Calculations on spinel HgIn2S4 with strained cells' levels (r²SCAN, without spin-orbit coupling) yield an electrons' deformation potential of 6.6 eV.

Calculations on a (010)-oriented CaAg10Zn2 surface [Fmmm] with r2SCAN yield a work function of 4.1 eV.

With Boltzmann equation in r²SCAN, we obtain for SmAlO3 perovskite a share of the lattice thermal conductivity that is tunnelling between modes at 300 K by the Boltzmann equation in r2SCAN of 7.86 %, a ratio of the best direction's lattice thermal conductivity to the worst's at 300 K by the Boltzmann equation in r2SCAN of 1.30, a lattice thermal conductivity in its worst direction at 300 K by the Boltzmann equation in r2SCAN of 7.62 W/(m K), a mean width of the phonons, as a share of their frequency, at 300 K by the Boltzmann equation in r2SCAN of 1.91 % and a mean lattice thermal conductivity in r2SCAN at 300 K of 8.69 W/(m K).

With r²SCAN+rVV10, we obtain for ZrMo2O8 [C2/m] a lattice thermal conductivity along a at 300 K by the Boltzmann equation in r2SCAN of 2.10 W/(m K), a lattice thermal conductivity along b at 300 K by the Boltzmann equation in r2SCAN of 2.83 W/(m K), a lattice thermal conductivity along c at 300 K by the Boltzmann equation in r2SCAN of 1.51 W/(m K), a free path beyond which half of the heat is carried at 300 K by the Boltzmann equation in r2SCAN of 8.0 nm, a mean lattice thermal conductivity with one isotope of each element at 300 K by the Boltzmann equation in r2SCAN of 2.15 W/(m K) and a share of the heat-carrying phonons' scattering that is by four-phonon collisions at 300 K by the Boltzmann equation in r2SCAN of 23.1 %.

Calculations on Li2ZnSnS4 [Pc] with r2SCAN yield an electronic permittivity by r2SCAN of 4.68.

Calculations on Cu3SnP7 [P21/m] with r2SCAN yield an energy of formation of -0.2 eV/atom.

With r2SCAN, we obtain for Nb9O21(AsO4) [C2] a volume of 14 Å³/atom.

With Meep, on r²SCAN, we obtain for Fe3Pt4Ga [Pmmm] a wire-grid extinction ratio at 248 nm of 24.2 dB and a wire-grid transmittance at 248 nm of 45 %.